Experimentally, BaO (Fm-3m) has a refractive index of 1.98 (rock-salt, at 589 nm). At the revPBE level, rock-salt BaO (Fm-3m) (remark: of the electrons alone, at long wavelengths) shows a refractive index n of 2.03 and a n_max − n_min of 0.000.
At the r2SCAN+D3 level, tetragonal CeRu2Si2 (cerium ruthenium silicide) (I4/mmm) shows a spin moment at the Ce site of 0.81 Bohr magnetons.